Calculated properties

crystal, symmetry, case, method, remark, tantalum-181 axial hyperfine constant (A∥ − a)/2 [MHz]
monoclinic ZrO2, P21/c, "Sr on Zr's site next to Ta on Zr's site, charge 0, spin 1/2, about C1 symmetry, nucleus: Ta with 7 O at 1.86 to 2.26 Å, part of the defect, 3.92 Å from the atom with the most spin", PBEsol on HSE06 geometries, transition-metal guests' couplings missed their lab check; this charge is never the stable one; the isotropic part lacks core polarization, 0.09
hafnium zirconate (HfZrO4), Pc, "C_O-Ta_Hf associate, polar orthorhombic phase, Hf and Zr in alternate (001) planes, charge 0, spin 1/2, on the O site with 2 Hf and 1 Zr at a mean 2.11 Å, about C1 symmetry, nucleus: Ta with 1 C at 1.97 Å and 6 O at 2.04 to 2.26 Å, part of the defect, 1.97 Å from the atom with the most spin", PBEsol on HSE06 geometries, "transition-metal guests' couplings missed their lab check; this charge is never the stable one; the orbital term is left out, and may be large; the isotropic part lacks core polarization", -12.3
rutile tin(IV) oxide, -, "Al_Sn-Ta_Sn associate, charge +1, spin 1/2, about Cs symmetry, nucleus: Ta with 6 O at 1.92 to 2.06 Å, part of the defect, 4.7 Å from the atom with the most spin", r²SCAN on HSE06 geometries, transition-metal guests' couplings missed their lab check; the isotropic part lacks core polarization; in a test radical the isotropic part was over 25% off the all-electron value, 0.08
m-hafnium(IV) oxide, -, "Ta_Hf-N_i associate, charge +1, spin 1/2, about C1 symmetry, nucleus: Ta with 7 O at 2.00 to 2.27 Å and 1 N at 2.10 Å, part of the defect, 2.1 Å from the atom with the most spin", r²SCAN on HSE06 geometries, transition-metal guests' couplings missed their lab check; this charge is never the stable one; the isotropic part lacks core polarization; in a test radical the isotropic part was over 25% off the all-electron value, 1.88